Calculated properties

Hf2TaSe3Te3 (space group P1) by HISS -> DOS near EF (about ±0.4 eV) 0.288 states/eV per atom